DFT results

| compound | space group | system | functional | remark | result | measured |
|---|---|---|---|---|---|---|
| C15 Laves phase V2Ta | - | - | HSE | - | computed band gap 0.0 eV | band gap = 0 eV (C-15, a metal, no gap) |
| Ga2AlLi3S6 | Cm | - | DFT-LDA | doubtful | hole mass (harmonic mean over directions) 0.578 m_e | - |
| CsC (010) surface | Pnma | film 7.4 angstroms in thickness | vdW-DF2 | doubtful: the cells may differ in a second way, such as a distortion that only some of them made, so their differences needn't come from the stated change | computed smallest direct gap 1.614 eV | - |
| BaInGe | P3m1 | - | mBEEF | doubtful: it includes the strain energy of another functional's geometry | formation energy -0.5 eV/atom | - |
| NiPt3Y2Ge4 | C222 | Ga incorporated on the Ge sublattice (Ga_Ge) (site 2 of 3), 1 of 12 replaced | GGA-PBEsol | - | substitution energy -0.3 eV | - |
| Al4Pt2Ti (0001) surface | R-3m | film 13.8 angstroms in thickness | GGA-PBEsol | - | net magnetic moment 0.1 μB/atom | - |
| CdZn2HgSTe3 | Amm2 | - | GGA-PBEsol | - | shear modulus (Hill average) 18.29 GPa; Young's modulus (Hill average) 48.88 GPa; highest zone-centre vibration of the computed cell 257.0 cm⁻¹; energy of mixing from CdHg3STe3 and CdZn3STe3 in the Amm2 structure 11.19 meV/atom; Poisson's ratio (Hill average) 0.336; longitudinal speed of sound in a polycrystal 3.448 km/s | - |
| Ga2In3MgO8 | Imm2 | - | AM05 | - | density of states within about 0.4 eV of the Fermi level 0.091 states/eV per atom | - |
| Ga3InIr4La2 | P-4m2 | - | GGA-PBEsol | - | elastic constant C33 203.7 GPa; elastic constant C44 31.01 GPa; Poisson's ratio (Hill average) 0.383 | - |
| BiMnMg14 | P-6m2 | Ca incorporated on the Mg sublattice (Ca_Mg) (next to 2 Bi and 10 Mg), 1 of 42 replaced | GGA-PBEsol | - | substitution energy -0.3 eV | - |
| AuIrTi4 | P4/mmm | - | r²SCAN | - | volume 16 Å³/atom | - |
| Re2Hf13Te10 | P1 | two solute atoms near each other | CHGNet 0.3.0 (machine-learned potential) | doubtful: it includes the strain energy of another functional's geometry | interaction energy of the pair (negative for attraction) 0.834 eV | - |
| Sc5As3 | P63/mcm | neutral interstitial As (As_i), periodic cell with 32 atoms | GGA-PBEsol | - | density of states within about 0.4 eV of the Fermi level 0.755 states/eV per atom | - |
| TiLi2N2 (11-20) surface | P-3m1 | film 9.1 angstroms in thickness | PET-OMat-S (machine-learned potential) | - | surface energy 1.3 J/m2 | - |
| Ti2SiAs3 | P-4m2 | neutral vacant Si site (Va_Si), periodic cell with 24 atoms | optB86b-vdW | - | density of states within about 0.4 eV of the Fermi level 0.378 states/eV per atom | - |
| ReSnS3Se | C2/m | - | r2SCAN+D3(BJ) | - | density of states within about 0.4 eV of the Fermi level 0.211 states/eV per atom | - |
| trirutile lithium hexafluorotitanate | - | O incorporated on the F sublattice (O_F) (site 1 of 2), 8.33% O doping | PBEsol+SOC | - | net spin moment of the cell 1 μB; largest spin moment on one atom 0.715 μB; largest orbital moment on one atom, in size 0.013 μB | - |
| Ru7Ta6 | R-3m | - | PET-MAD-S 1.6 (machine-learned potential) | - | elastic constant C44 57.16 GPa; Poisson's ratio (Hill average) 0.353; longitudinal speed of sound in a polycrystal 5.041 km/s; transverse speed of sound in a polycrystal 2.402 km/s; elastic Debye temperature 320.1 K | - |
| SnCoSc2O6 | R3 | P incorporated on the O sublattice (P_O) (site 1 of 2), 1 of 24 replaced | r2SCAN+rVV10 | doubtful: it includes the strain energy of another functional's geometry | substitution energy 6.8 eV | - |
| Ag6SrBa2 | P6/mmm | Pb incorporated on the Ag sublattice (Pb_Ag), 16.7% Pb doping | HSE | - | density of states within about 0.4 eV of the Fermi level 0.484 states/eV per atom | - |
| Sn9Y2Sr | P4/mmm | Sc incorporated on the Y sublattice (Sc_Y), 1 of 4 replaced | GAM | - | density of states within about 0.4 eV of the Fermi level 0.502 states/eV per atom | - |
| InRhIrTi | I-4m2 | Nb incorporated on the Ti sublattice (Nb_Ti), 1 of 8 replaced | PET-OMat-S (machine-learned potential) | - | substitution energy 0.9 eV | - |
| Hf5ZrRu6 | Cmmm | neutral Zr-on-Hf antisite (site 3 of 3), 36-atom cell | BEEF-vdW | - | density of states within about 0.4 eV of the Fermi level 0.297 states/eV per atom | - |
| LaThPt4Si4 | Cmmm | - | GGA-PBEsol | - | longitudinal speed of sound in a polycrystal 4.338 km/s; transverse speed of sound in a polycrystal 2.003 km/s; elastic Debye temperature 257.7 K | - |